Computed values

calcite-type barium carbonate, (10-14) face by DFT-r2SCAN → ionization energy 4.86 eV
V8CuO20 (space group #38), (102) face by DFT-r2SCAN (remark: may be polar) → surface energy 0.43 J/m2